Computed values

Q: What does PET-OMAD-S (machine-learned potential) give for Mo2Si (space group I4/mcm, #140) (under +3.6% shear between [100] and [001])?
A: The energy relative to the unstrained cell is 7.793 meV/atom and the shear stress is 4.912 GPa.

Q: What does PBEsol give for ZnCdMgS3 (space group R3m, #160) (under uniaxial strain of -2% in the [11-20] direction)?
A: The energy relative to the unstrained cell is 1.675 meV/atom and the uniaxial stress, positive in tension is -1.220 GPa.

Q: What does PET-OMat-S (machine-learned potential) give for AgKF2 (space group P63/mmc, #194) ((11-20)-plane biaxial strain: +1.5%)?
A: The energy relative to the unstrained cell is 1.489 meV/atom and the mean in-plane stress, positive in tension is 0.925 GPa.

Q: What does PBEsol give for Ba3In2O6 (space group I4/mmm) (+4.5% shear strain between [110] and [001])?
A: The energy relative to the unstrained cell is 4.169 meV/atom and the shear stress is 1.742 GPa.

Q: What does r²SCAN+D3(BJ) give for RuHfI6 (space group P-31m, #162) ((0001)-plane biaxial strain: +0.75%)?
A: The energy relative to the unstrained cell is 0.295 meV/atom and the mean in-plane stress, positive in tension is 0.169 GPa.

Q: What does PBEsol give for ε-CoSi (under uniaxial strain of -1.5% in the [111] direction)?
A: The energy relative to the unstrained cell is 2.565 meV/atom and the uniaxial stress, positive in tension is -5.239 GPa.

Task: estimate the PET-OMAD-S+D3(BJ) (machine-learned potential) result for Zn2STe (space group P-4m2, #115) (under uniaxial strain of +1.6% in the [001] direction).
Answer: energy relative to the unstrained cell 1.058 meV/atom and uniaxial stress, positive in tension 0.890 GPa

Q: What does r2SCAN give for ZnS (space group P3m1, #156) ((10-10)-plane biaxial strain: -1%)?
A: The energy relative to the unstrained cell is 1.729 meV/atom and the mean in-plane stress, positive in tension is -1.433 GPa.